AM05 run on layered LiTiO2, neutral O-site vacancy (V_O), 28-atom supercell finished: density of states within about 0.4 eV of the Fermi level = 0.385 states/eV per atom
PBEsol+D3(BJ) run on rock-salt indium nitride, neutral In-site vacancy (V_In), 32-atom supercell (remark: doubtful) finished: density of states within about 0.4 eV of the Fermi level = 0.387 states/eV per atom